According to r2SCAN+rVV10, the reaction Ta-O + H2 → Ta-H + H-O of one molecule with one Ta-O bond in amorphous Ta2O5 (at one 2.02 Å bond picked as typical, with the attacked Ta bonded to 6 O, and the leaving O to 2 Ta at an angle of 167° to the bond) (remark: a learned potential made the glass) has a zero-point energy correction to the pre-reaction complex energy (relative to the free gas and the empty glass) of 0.07 eV.
According to r2SCAN+rVV10, the reaction Si-C + H2O → Si-OH + H-C of one molecule with one Si-C bond in organosilicate glass (SiCOH) with CH2 as a quarter of its bridges (modelled as Si32C16O48H32) (at one 1.86 Å bond picked as typical, with the attacked Si bonded to 3 O and 1 C, and the leaving C to 2 H and 2 Si at angles of 106°, 109° and 117° to the bond) (remark: the glass is a bond-switching model) has a zero-point energy correction to the pre-reaction complex energy (relative to the free gas and the empty glass) of 0.09 eV, a ΔE_ZPE at the TS (vs. free gas + empty glass) of -0.03 eV and a zero-point vibrational energy correction to the reaction energy (isolated molecule and bare glass as reactants) of 0.12 eV.
At the r2SCAN+rVV10 level, the reaction Si-CH3 + HF → Si-F + CH4 of one molecule with one Si-CH3 bond in Si27C18O45H54 model of organosilicate glass (SiCOH) with a methyl-to-silicon ratio of 2:3 (at one 1.84 Å bond picked for a low product, with the attacked Si bonded to 3 O and 1 C, and the leaving C to 3 H and 1 Si at angles of 107°, 112° and 113° to the bond) (remark: the glass is a bond-switching model) shows a zero-point energy correction to the pre-reaction complex energy (relative to the free gas and the empty glass) of 0.08 eV, a ΔE_ZPE at the TS (vs. free gas + empty glass) of -0.02 eV and a ZPE correction to the reaction energy (relative to the free gas and the empty glass, by-product removed to the gas phase) of 0.02 eV.
According to r2SCAN+rVV10, the reaction Si-C + NH3 → Si-NH2 + H-C of one molecule with one Si-C bond in Si46N32C26H28 model of a-SiCN:H at 21 at% H (at one 1.91 Å bond picked as typical, with the attacked Si bonded to 2 N and 2 C, and the leaving C to 4 Si at angles of 98°, 118° and 137° to the bond) (remark: the glass is a bond-switching model; this glass's gap and easiest reactions may be those of defects) has a zero-point energy correction to the pre-reaction complex energy (relative to the free gas and the empty glass) of 0.07 eV and a ΔE_ZPE at the TS (vs. free gas + empty glass) of 0.00 eV.
According to r2SCAN+rVV10, the reaction Zr-O + H2 → Zr-H + H-O of one molecule with one Zr-O bond in amorphous ZrO2 (at one 2.02 Å bond picked as typical, with the attacked Zr bonded to 7 O, and the leaving O to 3 Zr at angles of 107° and 145° to the bond) (remark: a learned potential made the glass) has a zero-point energy correction to the pre-reaction complex energy (relative to the free gas and the empty glass) of 0.20 eV.
At the r2SCAN+rVV10 level, the reaction Ti-O + H2O → Ti-OH + H-O of one molecule with one Ti-O bond in TiO2 (amorphous) (at one 1.88 Å bond picked for a low transition state, with the attacked Ti bonded to 5 O, and the leaving O to 3 Ti at angles of 101° and 127° to the bond) (remark: a learned potential made the glass; other bonds change too) shows a zero-point energy correction to the pre-reaction complex energy (relative to the free gas and the empty glass) of 0.12 eV.
According to r2SCAN+rVV10, the reaction Si-OH + H2O → Si-OH + H2O of one molecule with one Si-OH bond in amorphous SiO2 containing one OH for every six silicon atoms (simulated as Si36O75H6) (at one 1.62 Å bond picked as typical, with the attacked Si bonded to 4 O, and the leaving O to 1 H and 1 Si at an angle of 118° to the bond) (remark: the glass is a bond-switching model) has a zero-point energy correction to the pre-reaction complex energy (relative to the free gas and the empty glass) of 0.13 eV.
At the r2SCAN+rVV10 level, the reaction Si-O + NH3 → Si-NH2 + H-O of one molecule with one Si-O bond in Al2SiO5 (amorphous) (at one 1.61 Å bond picked as typical, with the attacked Si bonded to 4 O, and the leaving O to 1 Si and 1 Al at an angle of 150° to the bond) (remark: a learned potential made the glass; other bonds change too) shows a zero-point energy correction to the pre-reaction complex energy (relative to the free gas and the empty glass) of 0.21 eV.